PBEsol gives the TaFeGe(11-20) surface [P63mc] (4.1 Å slab) a surface energy of 2.12 J/m2.
PBEsol gives the (110) surface of Ba3Ca [P4/mmm] (6.8 Å film) a surface energy of 0.37 J/m2.
SevenNet-0 (machine-learned potential) gives the LaY2Ni4Zn2(010) surface [C2/m] (6.2 Å slab) a surface energy of 1.06 J/m2.
r²SCAN predicts that the perovskite LuGaO3(100) surface [Pnma] (11.0 Å slab) has a surface energy of 1.52 J/m2.
PBEsol gives the Y2CN2O2(11-20) surface [P-3m1] (9.2 Å slab) a surface energy of 1.04 J/m2.
vdW-DF2 gives the CaZn3Ge2(100) surface [C2/m] (21.5 Å slab) (remark: doubtful: it includes the strain energy of another functional's geometry) a surface energy of 0.76 J/m2.
HSE06 gives the HfTiNbPd(110) surface [P4mm] (9.2 Å slab) (remark: doubtful: it includes the strain energy of another functional's geometry) a surface energy of 2.04 J/m2.
PET-OMat-S (machine-learned potential) gives the Cd4ZnS4Te(100) surface [I-4m2] (6.2 Å slab) (remark: doubtful: the cells may differ in a second way, such as a distortion that only some of them made, so their differences needn't come from the stated change) a surface energy of 0.32 J/m2.
r²SCAN gives the V4C2PS(11-20) surface [P-6m2] (7.6 Å slab) a surface energy of 2.16 J/m2.
vdW-DF-C09 predicts that the ZrIr2In(100) surface [I4/mmm] (6.4 Å slab) (remark: doubtful: it includes the strain energy of another functional's geometry) has a surface energy of 2.45 J/m2.
optPBE-vdW gives a (010) slab of gallium niobate (GaNbO4) [Pnc2] (4.7 Å slab) (remark: doubtful: it includes the strain energy of another functional's geometry) a surface energy of 1.04 J/m2.
vdW-DF2 gives the (110) surface of Ir5InGa4 [P4/mmm] (8.5 Å film) (remark: doubtful: it includes the strain energy of another functional's geometry) a surface energy of 0.57 J/m2.
r²SCAN predicts that a (001) slab of thallium chloride (TlCl) [Fm-3m] (15.8 Å slab) has a surface energy of 0.10 J/m2.
MACE-MPA-0 (machine-learned potential) predicts that the γ-tellurium dioxide(100) surface (6.4 Å slab) has a surface energy of 0.42 J/m2.
BLYP predicts that the MgSc2SnO6(10-10) surface [P-3m1] (11.6 Å slab) (remark: doubtful: it includes the strain energy of another functional's geometry) has a surface energy of 0.46 J/m2.
r2SCAN+SOC gives the Ti4WGe3(101) surface [I4/mcm] (6.8 Å slab) (remark: doubtful: it includes the strain energy of another functional's geometry) a surface energy of 2.01 J/m2.